Simulation summary

SG4 predicts that PbH₄O₂Br₂ (C2/m) (remark: without LO-TO splitting) has a top zone-centre optical mode of 3510 cm⁻¹.
GGA-PBEsol gives ZrAgIn (P-62m) (remark: without LO-TO splitting) a top zone-centre optical mode of 183 cm⁻¹.
MACE-MPA-0 (machine-learned potential) predicts that TaCo2Al5 (I4/mmm) (remark: without LO-TO splitting) has a top zone-centre optical mode of 378 cm⁻¹.
GGA-PBEsol predicts that LaY4 (I4/m) (remark: without LO-TO splitting) has a top zone-centre optical mode of 129 cm⁻¹.